Simulation summary

HSE gives Ti on Hf's site next to a vacancy of O in HfO2 [Pca21] (charge +1, spin 1/2, on the O site with 4 Hf at a mean 2.18 Å, about C1 symmetry, nucleus: Ti with 6 O at 1.91 to 2.30 Å, part of the defect and with the most spin) (remark: transition-metal guests' couplings missed their lab check; much of the isotropic part may be the PAW potential's error; the electron may be partly the host's own; the orbital term is left out, and may be large) an isotropic HFCC of titanium-47 of 27.2 MHz.